When thermal atomic layer deposition of CoSi2 on the Co/Si-terminated (110) surface of CoSi2 by sequential exposure to Co(acac)2, SiH4 and H2 (doses: 10 Pa for 2 s then 100 Pa for 10 s then 100 Pa for 10 s, with 5 s purges, acac: acetylacetonate) is calculated with a mean-field microkinetic model on optB88-vdW//rev-vdW-DF2 (worse than guessing on published processes) (remark: this model missed its lab check; the model has no sink for the precursor's carbon, so any that stays limits growth; saturation is unsure, as dense layers rebuild the surface; no growth of CoSi2, with solid SiC favoured; that may be false, as this functional puts deposition too far uphill), the net Co growth per cycle (100 °C) is 0.00 atoms/nm², the net Si growth per cycle (100 °C) is 0.00 atoms/nm², the net Co growth per cycle (200 °C) is 0.00 atoms/nm² and the net Si growth per cycle (200 °C) is 0.00 atoms/nm².
We ran a mean-field microkinetic model on optB88-vdW//rev-vdW-DF2 (worse than guessing on published processes) on thermal ALD of Co on Co(0001) with an Co(iPr-amd)2 half-cycle followed by an O3 half-cycle (doses: 10 Pa for 2 s then 100 Pa for 10 s, with 5 s purges, iPr-amd: N,N'-diisopropylacetamidinate) (remark: this model missed its lab check; the growth of metal is probably false, as such processes give oxides; the precursor already loosens a ligand as it lands; the model has no sink for the precursor's carbon, so any that stays limits growth; saturation is unsure, as dense layers rebuild the surface; self-limited growth) and found that its net Co growth per cycle (400 °C) is 1.6 atoms/nm².